With r2SCAN meta-GGA, we obtain for BaNb$_{2}$O$_{3}$(AsO$_{4}$)$_{2}$ in R-3m an effective mass of electrons of 0.89 m₀.
Calculations on Tl$_{3}$BiO$_{3}$ in P2$_{1}$/m with r2SCAN+rVV10 yield an effective mass of electrons of 0.26 m₀.
With r2SCAN+rVV10, we obtain for C$_{17}$H$_{8}$Fe$_{2}$O$_{5}$ in P-1 an effective mass of electrons of 15.00 m₀.
With r2SCAN meta-GGA, we obtain for K6O(SO4)2 in Fm-3m an effective mass of electrons of 0.58 m₀.
With r2SCAN meta-GGA, we obtain for SrLa$_{2}$P$_{2}$N$_{6}$ in P-1 an effective mass of electrons of 0.64 m₀.
Calculations on LiCdInF$_{6}$ in P4$_{2}$nm with r2SCAN meta-GGA yield an effective mass of electrons of 0.55 m₀.
With r2SCAN+U, we obtain for Ca2MnPuO6 in R-3 an effective mass of electrons of 1.70 m₀.
Calculations on C$_{11}$H$_{12}$N$_{2}$S in P-1 with r2SCAN+rVV10 yield an effective mass of electrons of 5.80 m₀.
Calculations on K$_{5}$Pa$_{3}$Se$_{8}$ in R-3m with r2SCAN+rVV10 yield an effective mass of electrons of 9.70 m₀.
With r2SCAN+rVV10, we obtain for K$_{4}$Sm$_{3}$BiS$_{8}$ in R-3m an effective mass of electrons of 0.69 m₀.
With r2SCAN+rVV10, we obtain for Sr$_{4}$BiNTe in Cmcm an effective mass of electrons of 0.32 m₀.
Calculations on KTl$_{3}$(SeO$_{3}$)$_{2}$ in C2/m with r2SCAN meta-GGA yield an effective mass of electrons of 0.78 m₀.